First-principles data

| formula | symmetry | case | theory | relative change in shear-plane spacing at 21% shear strain [%] | relative change in shear-plane spacing at 24.5% shear strain [%] | relative change in shear-plane spacing at 26.2% shear strain [%] | relative change in shear-plane spacing at 28% shear strain [%] |
|---|---|---|---|---|---|---|---|
| AlN | P63mc | ordered alloy with Ga on 1 of 6 Al sites, wurtzite structure, neutral Al5GaN6 cell of symmetry P31m, in shear on (10-10) along [-12-10], other stresses relaxed | r²SCAN | 2.8 | 3.4 | 3.6 | 3.8 |